Relaxed structures from a DFT study of an O vacancy near the interface of HfO2/SiO2 on Si(001)

They can include metastable forms and reference structures, such as a clean host or a free molecule. Learned potentials proposed many of the starting structures, and made any amorphous part.

A periodic cell (H4Hf33O129Si122, charge +1, net moment 1 μB), relaxed in HSE06:
288
Lattice="10.8885 0 0 0 10.8885 0 1.0762 -0.3654 37.9438" pbc="T T T"
O 2.917 2.686 0.16
O 8.412 8.121 0.238
Si 4.085 3.818 0.296
Si 9.56 9.274 0.307
Si 2.064 7.028 0.361
Si 4.169 9.353 0.424
Si 1.673 1.677 0.465
Si 7.569 1.788 0.613
Si 7.324 6.964 0.593
Si 9.252 3.547 0.663
Si 2.911 0.012 1.647
Si 0.325 8.127 1.566
Si 8.548 0.006 1.741
Si 5.732 2.771 1.679
Si 3.082 5.439 1.711
Si 5.697 8.174 1.761
Si 0.177 2.726 1.884
Si 8.41 5.363 1.869
Si 4.341 1.358 2.999
Si 9.877 6.783 3.039
Si 1.603 9.506 3.025
Si 1.627 4.139 3.082
Si 4.399 6.775 3.13
Si 7.097 9.555 3.064
Si 9.846 1.272 3.222
Si 6.987 4.087 3.187
Si 5.696 0.009 4.401
Si 2.99 2.72 4.386
Si 8.467 8.149 4.384
Si 2.98 8.162 4.4
Si 8.409 2.686 4.457
Si 5.698 5.45 4.548
Si 0.292 5.467 4.466
Si 0.318 10.81 4.511
Si 7.041 1.346 5.797
Si 1.663 1.356 5.795
Si 4.306 4.063 5.812
Si 9.791 4.076 5.784
Si 1.636 6.827 5.801
Si 7.113 6.822 5.811
Si 4.345 9.525 5.771
Si 9.791 9.48 5.81
Si 8.419 -0.02 7.123
Si 0.267 2.71 7.136
Si 5.69 2.713 7.143
Si 2.97 5.452 7.147
Si 5.718 8.175 7.143
Si 3.005 0.001 7.161
Si 8.445 5.433 7.165
Si 0.261 8.139 7.169
Si 9.768 1.348 8.48
Si 4.363 1.365 8.524
Si 1.611 4.1 8.493
Si 7.047 4.069 8.497
Si 4.347 6.796 8.497
Si 9.793 6.793 8.538
Si 1.62 9.516 8.498
Si 7.078 9.534 8.506
Si 11.104 -0.037 9.827
Si 8.391 2.693 9.847
Si 3 2.769 9.834
Si 5.74 0.012 9.864
Si 5.696 5.431 9.859
Si 11.144 5.427 9.88
Si 2.997 8.168 9.853
Si 8.415 8.164 9.874
Si 1.605 1.368 11.067
Si 9.723 4.075 11.185
Si 1.625 6.81 11.209
Si 7.03 6.808 11.213
Si 4.395 9.528 11.19
Si 7.067 1.348 11.28
Si 4.358 4.093 11.266
Si 9.748 9.525 11.261
Si 3.01 0.077 12.395
Si 11.095 2.642 12.415
Si 5.714 2.717 12.647
Si 3.003 5.505 12.592
Si 8.38 5.456 12.559
Si 5.716 8.172 12.616
Si 11.148 8.16 12.569
Si 8.366 -0.052 12.684
Si 1.558 4.034 13.686
Si 1.704 9.598 13.73
Si 4.315 1.305 13.926
Si 9.815 1.318 13.911
Si 9.763 6.809 13.922
Si 7.046 4.121 14.004
Si 4.285 6.917 14.03
Si 7.03 9.472 14.136
Si 2.644 2.509 15.041
Si 0.588 0.178 15.136
Si 10.964 5.17 15.05
Si 8.753 2.968 15.16
Si 3.309 8.768 15.207
Si 5.126 10.389 15.225
Si 5.881 5.764 15.285
Si 8.26 7.842 15.44
O 1.596 1.38 15.585
O 9.872 4.073 15.658
O 7.088 6.757 15.756
H 0.862 5.787 16.141
O 3.042 3.339 16.383
O 8.177 2.204 16.489
O 11.223 10.243 16.538
H 5.409 -0.079 16.628
O 5.127 5.402 16.687
O 2.518 8.653 16.678
O 8.921 8.116 16.931
Si 1.303 9.36 17.507
Si 2.573 3.399 17.923
O 6.459 3.547 17.889
Si 7.851 2.73 17.975
O 10.031 5.935 17.968
O 1.055 3.998 18.071
Si 5.298 4.648 18.088
Si 9.797 7.525 18.165
O 11.238 8.255 18.207
O 2.649 1.919 18.544
O 9.201 3.5 18.482
O 3.811 4.222 18.604
Si 10.485 4.514 18.612
O 1.964 10.268 18.678
O 7.458 1.513 18.939
O 5.915 5.574 19.273
Si 2.037 0.778 19.482
O 9.02 7.761 19.607
O 11.416 1.279 19.85
O 6.631 10.098 19.952
Si 7.503 0.566 20.224
O 10.68 4.758 20.193
O 9.09 0.266 20.45
O 2.889 0.626 20.845
Si 6.316 5.2 20.789
Si 10.363 1.05 21.021
O 7.76 4.568 21.112
Si 9.157 8.001 21.201
Hf 5.945 8.815 21.252
O 5.214 4.177 21.43
O 6.287 6.671 21.495
O 7.027 1.235 21.61
O 10.285 8.982 21.632
O 3.195 5.795 21.669
Hf 9.667 4.488 21.785
O 9.993 2.432 21.87
O 4.105 8.265 21.907
O 7.788 8.551 21.997
O 9.278 6.594 22.063
O 1.505 7.744 22.139
O 2.776 3.192 22.168
Si 3.826 4.4 22.186
O 11.038 0.318 22.306
Si 2.961 7.222 22.367
O 5.392 10.268 22.552
Hf 3.061 1.077 22.745
O 11.211 4.836 23.137
Hf 11.54 9.276 23.111
Hf 7.51 6.638 23.283
O 2.553 9.999 23.273
Hf 6.521 0.881 23.485
O 4.826 1.957 23.544
O 1.527 1.863 23.724
O 3.784 4.623 23.848
O 6.401 5.025 23.837
Hf 10.38 1.587 23.906
O 8.788 4.893 23.937
O 8.347 2.022 23.987
O 3.281 7.235 24.044
O 5.823 7.619 24.049
Hf 4.398 9.215 24.094
Hf 1.78 3.869 24.162
O 11.394 7.869 24.646
O 10.575 -0.232 24.705
Hf 10.357 6.07 24.692
O 8.652 7.471 24.746
O 6.152 10.192 24.875
Hf 7.448 3.64 25.006
Hf 4.976 5.949 24.988
O 3.648 0.376 25.069
O 10.934 3.095 25.246
O 1.297 5.523 25.444
O 6.511 1.713 25.507
Hf 4.468 2.227 25.671
O 2.648 3.048 25.885
O 5.524 4.043 25.96
Hf 2.081 7.357 25.988
O 3.64 8.812 26.005
O 6.626 6.309 26.337
O 3.676 6.075 26.508
O 8.546 9.812 26.485
O 9.696 6.03 26.578
Hf 6.775 -0.182 26.715
Hf 8.231 7.623 26.727
Hf 10.469 10.466 26.745
O 1.388 0.807 26.839
O 7.923 3.789 26.914
O 1.215 9.158 26.855
Hf 2.961 10.512 26.882
O 9.862 1.488 27.041
Hf 0.873 2.744 27.133
O 4.621 0.962 27.342
O 6.45 8.875 27.533
Hf 6.44 4.947 27.887
O 9.904 7.974 27.973
O 1.814 6.911 28.06
O 7.189 1.18 28.174
O 10.322 3.952 28.195
O 2.18 3.809 28.306
Hf 8.811 2.534 28.365
O 4.827 3.745 28.507
Hf 3.3 5.505 28.472
O 7.952 6.216 28.558
Hf 9.879 5.902 28.693
O 5.146 6.446 28.831
O 10.565 10.356 28.845
Hf 11.639 8.546 28.945
O 2.7 9.742 28.852
Hf 5.516 1.924 29.182
Hf 5.716 8.37 29.332
O 0.859 1.89 29.354
O 7.226 3.48 29.407
O 5.338 10.507 29.635
O 3.657 1.537 29.905
O 10.856 7.033 30.146
Hf 2.285 3.012 30.184
O 9.202 1.873 30.265
O 2.733 5.201 30.344
O 7.312 8.345 30.42
Hf 3.538 10.397 30.493
Hf 10.821 0.493 30.552
O 9.465 4.59 30.786
O 4.355 8.477 30.829
O 11.74 9.372 30.86
O 5.797 2.533 31.247
Hf 7.863 3.18 31.376
O 1.836 0.854 31.626
O 0.992 3.682 31.648
O 3.483 3.519 32.016
Si 10.507 4.453 31.991
Si 7.402 8.406 32
O 9.699 -0.12 32.138
Hf 11.158 7.889 32.123
O 7.182 4.926 32.158
O 2.18 7.347 32.328
Hf 2.353 5.271 32.4
Si 4.748 2.664 32.505
O 8.571 7.339 32.483
O 7.783 1.642 32.611
O 11.112 5.829 32.589
O 3.172 9.837 32.626
O 7.298 9.867 32.582
O 6.223 7.417 32.745
O 4.153 1.175 32.817
Hf 4.041 7.941 32.864
Si 8.355 0.196 32.967
Si 2.688 0.46 32.977
Si 7.409 6.205 33.033
O 9.803 3.572 33.175
O 5.384 3.321 33.844
O 10.962 8.803 33.861
O 2.54 5.205 34.35
O 1.947 0.672 34.359
O 8.375 0.112 34.589
O 7.617 5.869 34.561
O 3.756 7.458 34.735
Si 10.101 3.394 34.82
O 11.594 2.779 35.119
O 8.842 2.55 35.332
O 3.533 2.439 35.353
Si 5.143 2.772 35.376
O 9.933 4.877 35.43
Si 2.64 6.443 35.385
O 9.488 7.434 35.44
Si 10.894 8.239 35.377
O 6.27 1.58 35.481
Si 2.022 1.84 35.5
O 1.233 7.215 35.519
Si 7.875 1.271 35.607
Si 8.8 6.015 35.674
O 5.462 3.767 36.625
O 10.948 9.256 36.655
O 2.907 5.888 36.878
O 1.942 1.159 36.957
O 8.188 0.797 37.1
O 8.043 5.907 37.083
H 5.891 9.57 37.161
H 10.818 3.583 37.275
O 4.16 7.863 37.868

A periodic cell (H4Hf33O129Si122, charge +1, net moment 1 μB), relaxed in HSE06:
288
Lattice="10.8885 0 0 0 10.8885 0 1.0762 -0.3654 37.9438" pbc="T T T"
O 2.908 2.694 0.144
O 8.415 8.134 0.209
Si 4.081 3.823 0.299
Si 9.582 9.262 0.297
Si 2.09 7.021 0.353
Si 4.168 9.374 0.423
Si 1.654 1.699 0.457
Si 7.307 6.991 0.54
Si 7.563 1.782 0.595
Si 9.239 3.553 0.642
Si 2.895 0.027 1.636
Si 0.332 8.11 1.557
Si 8.559 0.007 1.721
Si 5.73 2.767 1.67
Si 3.09 5.442 1.72
Si 5.7 8.189 1.749
Si 8.384 5.376 1.824
Si 0.165 2.747 1.879
Si 4.331 1.363 2.991
Si 9.862 6.778 3.017
Si 1.599 9.507 3.013
Si 1.621 4.149 3.081
Si 4.407 6.788 3.126
Si 7.102 9.565 3.051
Si 9.842 1.28 3.21
Si 6.983 4.097 3.167
Si 5.694 0.015 4.388
Si 2.985 2.726 4.381
Si 8.405 2.695 4.443
Si 2.98 8.17 4.392
Si 8.466 8.153 4.371
Si 0.28 5.474 4.457
Si 5.7 5.455 4.54
Si 0.314 10.814 4.498
Si 1.66 1.358 5.787
Si 7.036 1.355 5.785
Si 4.304 4.071 5.804
Si 9.787 4.079 5.778
Si 1.63 6.835 5.789
Si 7.114 6.827 5.803
Si 4.346 9.531 5.764
Si 9.789 9.485 5.8
Si 8.415 -0.013 7.111
Si 0.265 2.713 7.129
Si 5.687 2.719 7.136
Si 2.964 5.459 7.137
Si 5.717 8.179 7.136
Si 3.005 0.005 7.154
Si 8.444 5.438 7.16
Si 0.259 8.147 7.162
Si 4.361 1.371 8.518
Si 9.764 1.351 8.473
Si 1.608 4.104 8.485
Si 7.046 4.074 8.492
Si 4.344 6.801 8.489
Si 9.792 6.798 8.532
Si 1.619 9.521 8.493
Si 7.077 9.539 8.498
Si 11.102 -0.032 9.821
Si 8.39 2.697 9.842
Si 2.998 2.775 9.828
Si 2.996 8.172 9.849
Si 5.738 0.016 9.859
Si 5.693 5.436 9.854
Si 11.143 5.432 9.875
Si 8.413 8.169 9.868
Si 1.603 1.372 11.062
Si 9.723 4.079 11.181
Si 1.625 6.813 11.205
Si 7.028 6.812 11.208
Si 4.394 9.531 11.187
Si 7.066 1.351 11.276
Si 4.357 4.098 11.261
Si 9.748 9.529 11.257
Si 3.008 0.081 12.39
Si 11.094 2.647 12.413
Si 5.713 2.72 12.643
Si 3.003 5.509 12.59
Si 8.378 5.459 12.556
Si 5.716 8.175 12.615
Si 11.147 8.163 12.565
Si 8.365 -0.049 12.681
Si 1.558 4.037 13.686
Si 1.704 9.601 13.726
Si 4.313 1.309 13.922
Si 9.815 1.321 13.908
Si 9.762 6.812 13.919
Si 7.046 4.123 14.001
Si 4.286 6.918 14.031
Si 7.031 9.475 14.135
Si 2.644 2.512 15.042
Si 10.963 5.173 15.049
Si 0.588 0.18 15.134
Si 8.753 2.969 15.161
Si 3.31 8.771 15.204
Si 5.126 10.392 15.221
Si 5.883 5.764 15.288
Si 8.261 7.845 15.442
O 1.596 1.382 15.583
O 9.87 4.076 15.655
O 7.088 6.76 15.754
H 0.858 5.79 16.141
O 3.042 3.339 16.386
O 8.18 2.205 16.489
O 11.224 10.244 16.535
H 5.408 -0.074 16.623
O 5.138 5.397 16.693
O 2.519 8.656 16.674
O 8.922 8.113 16.935
Si 1.304 9.363 17.506
Si 2.576 3.4 17.927
O 6.461 3.535 17.899
Si 7.858 2.724 17.98
O 10.035 5.936 17.977
O 1.059 4 18.074
Si 5.305 4.643 18.095
Si 9.8 7.526 18.17
O 11.241 8.256 18.206
O 2.649 1.92 18.549
O 9.206 3.499 18.482
O 3.815 4.221 18.607
Si 10.488 4.513 18.619
O 1.966 10.269 18.675
O 7.475 1.503 18.943
O 5.924 5.565 19.28
Si 2.039 0.777 19.486
O 9.028 7.766 19.614
O 11.418 1.274 19.858
O 6.64 10.094 19.963
Si 7.509 0.563 20.234
O 10.684 4.752 20.2
O 9.096 0.263 20.472
O 2.893 0.621 20.847
Si 6.327 5.193 20.798
Si 10.371 1.047 21.035
O 7.77 4.56 21.12
Si 9.166 8.001 21.209
Hf 5.954 8.807 21.261
O 5.221 4.172 21.436
O 6.301 6.666 21.501
O 7.026 1.238 21.615
O 10.294 8.979 21.646
O 3.201 5.789 21.677
Hf 9.677 4.487 21.797
O 10.004 2.43 21.884
O 4.112 8.259 21.915
O 7.798 8.549 22.008
O 9.285 6.591 22.067
O 2.779 3.186 22.169
Si 3.831 4.392 22.191
O 1.512 7.738 22.154
O 11.054 0.316 22.317
Si 2.969 7.216 22.377
O 5.402 10.26 22.56
Hf 3.062 1.073 22.748
Hf 0.66 9.27 23.127
O 11.224 4.836 23.15
Hf 7.523 6.639 23.295
O 2.561 9.995 23.282
Hf 6.525 0.876 23.491
O 4.826 1.948 23.548
O 1.538 1.863 23.742
O 6.413 5.024 23.837
Hf 10.389 1.582 23.919
O 3.791 4.612 23.853
O 8.801 4.89 23.947
O 8.355 2.011 23.994
O 3.293 7.226 24.054
O 5.832 7.618 24.05
Hf 4.407 9.21 24.101
Hf 1.788 3.868 24.175
O 10.586 -0.235 24.72
Hf 10.368 6.067 24.712
O 11.409 7.864 24.664
O 8.664 7.46 24.765
O 6.16 10.185 24.884
Hf 7.455 3.633 25.007
Hf 4.984 5.944 24.987
O 3.652 0.373 25.08
O 10.936 3.096 25.257
O 6.512 1.708 25.51
O 1.311 5.518 25.462
Hf 4.472 2.226 25.676
O 2.651 3.049 25.908
O 5.535 4.039 25.95
Hf 2.1 7.351 26.005
O 3.65 8.808 26.015
O 6.628 6.314 26.338
O 3.698 6.054 26.521
O 8.566 9.794 26.501
O 9.718 6.03 26.599
Hf 6.794 -0.201 26.722
Hf 8.244 7.607 26.753
Hf 10.482 10.467 26.766
O 1.394 0.809 26.854
O 7.925 3.788 26.916
O 1.222 9.153 26.875
Hf 2.966 10.51 26.888
O 9.867 1.488 27.052
Hf 0.868 2.746 27.141
O 4.617 0.967 27.35
O 6.463 8.874 27.559
Hf 6.439 4.951 27.878
O 9.912 7.951 28.027
O 1.875 6.932 28.075
O 7.189 1.174 28.172
O 10.316 3.947 28.22
O 2.153 3.831 28.337
Hf 8.804 2.531 28.373
O 4.82 3.744 28.48
Hf 3.318 5.503 28.49
O 7.95 6.204 28.547
Hf 9.88 5.892 28.73
O 5.149 6.447 28.854
O 2.705 9.755 28.872
O 10.556 10.346 28.862
Hf 11.651 8.529 28.971
Hf 5.514 1.926 29.168
O 0.847 1.881 29.358
O 7.202 3.47 29.404
Hf 5.728 8.367 29.363
O 5.341 10.53 29.642
O 3.647 1.547 29.894
O 10.979 6.956 30.134
Hf 2.265 2.992 30.185
O 9.19 1.897 30.271
O 2.833 5.152 30.402
O 7.299 8.239 30.423
Hf 3.55 10.425 30.489
Hf 10.796 0.497 30.566
O 9.388 4.664 30.8
O 4.368 8.521 30.874
O 11.712 9.364 30.889
O 5.741 2.546 31.241
Hf 7.809 3.216 31.383
O 1.845 0.863 31.622
O 0.912 3.715 31.606
Si 10.434 4.502 31.993
Si 7.592 8.4 31.992
O 3.398 3.448 32.087
O 6.999 4.913 32.134
Hf 11.035 7.914 32.145
O 9.732 0.008 32.207
O 2.41 7.206 32.3
O 9.052 7.85 32.289
Hf 2.267 5.191 32.394
O 7.301 9.914 32.449
Si 4.725 2.65 32.518
O 7.726 1.679 32.608
O 11.125 5.83 32.628
O 3.157 9.868 32.695
O 4.161 1.154 32.846
O 6.345 7.517 32.768
Si 8.312 0.225 32.94
Hf 4.028 8.1 32.9
Si 2.664 0.507 32.994
O 9.741 3.591 33.155
Si 6.514 5.899 33.278
O 5.367 3.323 33.854
O 11.239 8.786 33.907
O 2.688 5.232 34.308
O 1.901 0.733 34.355
O 7.534 5.896 34.503
O 8.282 0.103 34.565
Si 10.034 3.416 34.803
O 3.724 7.551 34.758
O 11.552 2.84 35.099
O 8.801 2.537 35.313
O 9.499 7.461 35.33
O 3.492 2.48 35.352
Si 5.106 2.781 35.395
O 9.841 4.896 35.396
Si 2.681 6.443 35.387
Si 10.959 8.186 35.377
O 6.218 1.58 35.502
Si 1.974 1.895 35.501
Si 7.827 1.261 35.597
Si 8.733 6.074 35.579
O 1.208 7.065 35.588
O 5.449 3.786 36.626
O 11.007 9.211 36.65
O 3.007 5.87 36.862
O 1.901 1.208 36.954
O 8 6.004 37.011
O 8.166 0.792 37.086
H 5.887 9.587 37.157
H 10.804 3.588 37.252
O 4.162 7.878 37.874

A periodic cell (H4Hf33O129Si122), relaxed in HSE06:
288
Lattice="10.8885 0 0 0 10.8885 0 1.0762 -0.3654 37.9438" pbc="T T T"
O 2.879 2.72 0.166
O 8.373 8.151 0.218
Si 4.056 3.845 0.296
Si 9.542 9.277 0.28
Si 1.609 1.736 0.433
Si 2.041 7.035 0.371
Si 4.125 9.389 0.421
Si 7.26 7.004 0.503
Si 7.535 1.809 0.57
Si 9.204 3.585 0.625
Si 2.849 0.052 1.618
Si 0.289 8.134 1.559
Si 8.524 0.029 1.704
Si 5.701 2.782 1.663
Si 3.06 5.457 1.725
Si 5.668 8.207 1.739
Si 8.338 5.399 1.808
Si 0.125 2.773 1.868
Si 4.296 1.378 2.978
Si 9.819 6.796 3.008
Si 1.563 9.53 3.007
Si 7.071 9.584 3.039
Si 1.589 4.164 3.078
Si 4.377 6.809 3.122
Si 9.807 1.3 3.197
Si 6.951 4.114 3.159
Si 5.66 0.03 4.378
Si 2.954 2.74 4.376
Si 8.373 2.714 4.437
Si 0.244 5.492 4.448
Si 2.947 8.191 4.385
Si 8.432 8.173 4.365
Si 5.669 5.473 4.535
Si 0.281 10.837 4.491
Si 1.63 1.374 5.784
Si 7.005 1.369 5.777
Si 4.274 4.085 5.799
Si 9.758 4.094 5.774
Si 7.085 6.842 5.799
Si 1.598 6.851 5.781
Si 4.317 9.546 5.759
Si 9.759 9.502 5.794
Si 8.384 0.002 7.106
Si 0.237 2.729 7.127
Si 5.659 2.734 7.132
Si 2.934 5.475 7.131
Si 5.688 8.194 7.133
Si 2.977 0.02 7.151
Si 8.416 5.453 7.157
Si 0.23 8.163 7.158
Si 4.336 1.383 8.516
Si 9.738 1.364 8.469
Si 1.583 4.118 8.484
Si 7.021 4.086 8.489
Si 4.317 6.813 8.485
Si 9.767 6.811 8.529
Si 1.594 9.533 8.491
Si 7.051 9.551 8.497
Si 11.077 -0.02 9.819
Si 8.367 2.709 9.842
Si 2.974 2.787 9.827
Si 2.972 8.183 9.848
Si 5.714 0.028 9.859
Si 5.669 5.448 9.851
Si 11.119 5.444 9.875
Si 8.389 8.18 9.867
Si 1.58 1.383 11.061
Si 9.702 4.087 11.184
Si 1.605 6.823 11.206
Si 7.007 6.819 11.21
Si 4.374 9.539 11.188
Si 7.045 1.361 11.277
Si 4.335 4.108 11.262
Si 9.726 9.539 11.255
Si 2.986 0.09 12.389
Si 11.076 2.656 12.418
Si 5.693 2.731 12.645
Si 2.984 5.519 12.593
Si 8.356 5.465 12.56
Si 5.698 8.183 12.619
Si 11.127 8.174 12.565
Si 8.346 -0.039 12.682
Si 1.545 4.043 13.692
Si 1.686 9.608 13.729
Si 4.295 1.315 13.92
Si 9.799 1.325 13.912
Si 9.746 6.818 13.918
Si 7.028 4.125 14.011
Si 4.271 6.923 14.036
Si 7.019 9.48 14.14
Si 0.573 0.184 15.143
Si 2.634 2.519 15.051
Si 10.947 5.179 15.051
Si 8.737 2.968 15.171
Si 3.295 8.778 15.205
Si 5.112 10.4 15.219
Si 5.867 5.768 15.3
Si 8.255 7.847 15.45
O 1.579 1.391 15.58
O 9.853 4.082 15.647
O 7.074 6.768 15.748
H 0.843 5.798 16.142
O 3.044 3.333 16.394
O 8.181 2.196 16.499
O 11.219 10.252 16.544
H 5.389 -0.062 16.62
O 5.132 5.407 16.708
O 2.509 8.664 16.672
O 8.923 8.101 16.937
Si 1.301 9.371 17.519
Si 2.584 3.392 17.943
O 6.472 3.544 17.882
Si 7.862 2.724 17.994
O 10.048 5.93 17.982
O 1.067 3.995 18.076
Si 5.316 4.646 18.11
Si 9.801 7.518 18.181
O 11.238 8.258 18.204
O 9.219 3.494 18.476
O 2.664 1.912 18.56
O 3.826 4.215 18.613
Si 10.499 4.509 18.637
O 1.975 10.272 18.68
O 7.465 1.513 18.961
O 5.943 5.562 19.289
Si 2.064 0.771 19.514
O 9.026 7.758 19.614
O 11.447 1.271 19.882
O 6.66 10.087 19.966
Si 7.528 0.556 20.247
O 10.701 4.744 20.211
O 9.121 0.263 20.439
Si 6.367 5.192 20.809
O 2.926 0.605 20.862
Si 10.385 1.037 21.048
O 7.807 4.54 21.096
Si 9.191 7.992 21.213
Hf 5.99 8.807 21.288
O 5.261 4.171 21.442
O 6.358 6.667 21.502
O 7.068 1.215 21.637
O 10.347 8.953 21.609
O 3.237 5.773 21.669
Hf 9.702 4.473 21.824
O 10.023 2.42 21.89
O 4.146 8.243 21.885
O 7.842 8.563 22.026
O 9.303 6.582 22.064
O 1.551 7.722 22.141
O 2.831 3.165 22.176
Si 3.87 4.382 22.2
O 11.037 0.288 22.33
Si 3.007 7.202 22.368
O 5.416 10.265 22.573
Hf 3.119 1.054 22.779
Hf 0.687 9.245 23.124
O 11.26 4.817 23.151
Hf 7.565 6.645 23.323
O 2.582 9.972 23.278
Hf 6.565 0.862 23.526
O 4.879 1.954 23.565
O 1.566 1.835 23.724
O 6.459 5.024 23.837
Hf 10.417 1.557 23.941
O 3.824 4.612 23.854
O 8.839 4.875 23.946
O 8.389 2 24.004
O 3.336 7.218 24.04
O 5.868 7.618 24.047
Hf 4.437 9.202 24.114
Hf 1.824 3.844 24.18
O 11.443 7.833 24.649
Hf 10.401 6.042 24.739
O 10.608 10.626 24.73
O 8.701 7.441 24.795
O 6.2 10.169 24.899
O 3.698 0.356 25.049
Hf 7.483 3.62 25.026
Hf 5.027 5.931 24.996
O 10.976 3.075 25.257
O 6.556 1.694 25.528
O 1.355 5.493 25.459
Hf 4.519 2.212 25.702
O 2.69 3.018 25.897
O 5.566 4.023 25.933
Hf 2.144 7.325 25.997
O 3.686 8.79 26.005
O 6.665 6.292 26.354
O 3.738 6.027 26.51
O 8.59 9.762 26.531
O 9.767 6.009 26.617
Hf 6.813 -0.237 26.762
O 1.425 0.784 26.845
Hf 8.282 7.58 26.804
Hf 10.503 10.448 26.785
O 7.952 3.772 26.929
O 1.25 9.131 26.853
Hf 2.998 10.489 26.881
O 9.889 1.469 27.054
Hf 0.902 2.722 27.159
O 4.654 0.925 27.346
O 6.473 8.862 27.607
Hf 6.481 4.942 27.918
O 1.944 6.919 28.043
O 9.956 7.927 28.051
O 7.224 1.149 28.194
O 10.356 3.928 28.205
O 2.197 3.803 28.325
Hf 8.837 2.521 28.392
O 4.868 3.712 28.472
Hf 3.363 5.475 28.496
O 8.008 6.177 28.557
Hf 9.946 5.871 28.773
O 2.8 9.707 28.818
O 5.177 6.43 28.867
Hf 0.844 8.515 28.945
O 10.596 10.322 28.871
Hf 5.543 1.882 29.208
O 0.874 1.865 29.326
O 7.246 3.447 29.43
Hf 5.701 8.38 29.433
O 5.348 10.55 29.697
O 3.661 1.535 29.898
O 11.146 6.933 30.097
Hf 2.283 2.972 30.192
O 9.252 1.895 30.281
O 2.849 5.115 30.39
O 7.276 8.171 30.433
Hf 3.51 10.398 30.516
Hf 10.825 0.493 30.571
O 9.462 4.684 30.727
O 1.031 9.407 30.836
O 4.356 8.563 30.946
O 5.757 2.566 31.251
Hf 7.841 3.181 31.424
O 1.842 0.948 31.62
O 0.943 3.705 31.616
Si 10.468 4.52 31.953
O 9.347 7.947 31.967
Si 7.772 8.161 31.987
O 3.412 3.436 32.099
Hf 11.255 7.937 32.112
O 9.764 -0.028 32.2
O 7.139 4.874 32.169
O 2.383 7.175 32.254
Hf 2.312 5.165 32.408
O 7.69 1.529 32.527
Si 4.75 2.659 32.531
O 11.159 5.821 32.621
O 7.407 9.662 32.552
O 3.094 9.919 32.691
Si 8.316 0.096 32.922
O 4.175 1.174 32.881
Si 2.661 0.556 32.991
Si 6.817 6.243 32.964
O 5.219 6.569 32.954
Hf 3.926 8.054 33.011
O 9.716 3.587 33.081
O 5.374 3.348 33.858
O 11.293 8.733 33.937
O 1.872 0.822 34.336
O 2.601 5.28 34.347
O 7.385 6.028 34.477
O 8.273 0.093 34.562
Si 9.981 3.463 34.742
O 3.383 7.716 34.881
O 11.51 2.924 35.088
O 8.775 2.548 35.257
O 9.713 4.944 35.303
O 9.375 7.539 35.291
O 3.472 2.547 35.366
Si 5.098 2.817 35.383
Si 2.505 6.469 35.443
Si 10.876 8.166 35.379
O 6.199 1.599 35.503
Si 1.942 1.978 35.476
Si 8.612 6.136 35.505
Si 7.809 1.272 35.556
O 11.87 6.94 35.717
O 5.438 3.801 36.639
O 10.952 9.222 36.639
O 1.856 1.285 36.936
O 2.918 5.881 36.901
O 7.951 6.031 36.982
O 8.156 0.829 37.061
H 10.76 3.637 37.238
H 5.839 9.598 37.151
O 4.126 7.882 37.902
